{"compound": "interfacial diffusion of Si along the Ti-terminated Rh(111)–TiN(111) coincidence boundary", "system": "16:13 coincidence cell, rotation angle 13.9°, TiN strained by -0.4% and -0.4%", "method": "r²SCAN", "remark": "this method missed its lab check; an idealized interface", "migration barrier of the pair of substitutional Si and a vacancy on Rh sites (along [-101]) [eV]": 1.28, "migration barrier of the pair of substitutional Si and a vacancy on Rh sites (along [1-21]) [eV]": 1.28}